Simulation summary

With r2SCAN, we obtain for HoPt4B(10-12) (P6/mmm) a work function Φ of 4.7 eV.
Calculations on Ti2ZnN MAX phase(10-10) with r2SCAN yield a work function Φ of 3.5 eV.
With r2SCAN, we obtain for Zr5Si3(112) (I4/mcm) a work function Φ of 3.8 eV.
With r2SCAN, we obtain for BaTaS3(10-10) (P63/mmc) a work function Φ of 2.9 eV.
Calculations on Ca2Pt2In(111) (C2/c) with r2SCAN yield a work function Φ of 2.7 eV.
Calculations on the (101) surface of Ba2Bi3 (Immm) with r2SCAN+rVV10 yield a work function Φ of 3.1 eV.
Calculations on ordered CuTe0.25S0.75(010) (Pmn21) with r2SCAN yield a work function Φ of 5.7 eV.
With r2SCAN, we obtain for the (210) surface of V3Co (Pm-3n) (no spin) a work function Φ of 4.2 eV.
Calculations on the (103) surface of Zr4Zn2O (P4/mmm) with r2SCAN yield a work function Φ of 4.1 eV.
With PBEsol, we obtain for the (21-30) surface of LaPd5 (P6/mmm) a work function Φ of 4.0 eV.
Calculations on WMoB(101) (Fmmm) with PBEsol yield a work function Φ of 4.2 eV.
Calculations on Hf2Pt3(110) (I4/mmm) with r2SCAN yield a work function Φ of 4.3 eV.
With r2SCAN+rVV10, we obtain for Li2PtIn(110) (F-43m) a work function Φ of 4.0 eV.
With r2SCAN, we obtain for C14 ScFe2(10-11) a work function Φ of 3.2 eV.
With r2SCAN+rVV10, we obtain for ThRu2Ge2(001) (I4/mmm) a work function Φ of 2.9 eV.
With r2SCAN, we obtain for NbPd6Au(112) (P4/mmm) a work function Φ of 4.9 eV.